Crystal & Symmetry & System & Theory & Result \\
\hline
Sn3PtS4Se4 & P3m1 & Sb substituting for Sn (site 1 of 3), 1 in 9 & r2SCAN+rVV10 & unit-cell parameter a 3.713 Å; lattice parameter c 23.57 Å; average nearest-neighbor distance at the 6-coordinate dopant site 2.725 Å; change in average atomic volume 0.512 % \\
HfIrCoZn & F$\bar{4}$3m & - & DFT-PBEsol & unit-cell parameter a 6.104 Å; density 14.46 g/cm^3; average distance from each atom to its closest neighbor 2.643 Å; average distance d$_{avg}$ from Zn to the 8 nearest atoms 2.643 Å \\
Ti2Ir2Co2ZnIn & P-4m2 & - & DFT-r2SCAN & unit-cell parameter a 4.311 Å; lattice parameter c 6.120 Å \\
Y3Cu7Zn2 & C2/m & Zr substituting for Y (16-fold site), 1 in 9 & DFT-r2SCAN & unit-cell parameter a 8.947 Å; cell length b 5.165 Å; lattice parameter c 8.740 Å; average nearest-neighbor distance at the 16-coordinate dopant site 3.040 Å; change in average atomic volume -0.985 % \\
MgIrP & Pnma & Zn dopant on a Mg site, 1 in 8 & DFT-r2SCAN & unit-cell parameter a 6.378 Å; cell length b 3.854 Å; lattice parameter c 7.214 Å; average nearest-neighbor distance at the 13-coordinate dopant site 2.883 Å; change in average atomic volume -0.190 % \\
M-type YTaO$_{4}$ & - & Nb dopant on an Y site, 1 in 4 & DFT-r2SCAN & unit-cell parameter a 6.938 Å; cell length b 10.83 Å; lattice parameter c 5.040 Å; average nearest-neighbor distance at the 8-coordinate dopant site 2.291 Å; change in average atomic volume -2.558 % \\
VCoAs & Pnma & - & DFT-PBEsol & unit-cell parameter a 5.910 Å; cell length b 3.666 Å; lattice parameter c 6.837 Å; density 8.286 g/cm^3; average distance from each atom to its closest neighbor 2.342 Å; minimum nearest-neighbour distance 2.281 Å \\
L1₁-ordered PtCu & - & Bi dopant on a Cu site, 1 in 16 & DFT-r2SCAN & unit-cell parameter a 2.740 Å; lattice parameter c 12.94 Å; average nearest-neighbor distance at the 12-coordinate dopant site 2.823 Å; change in average atomic volume 2.998 % \\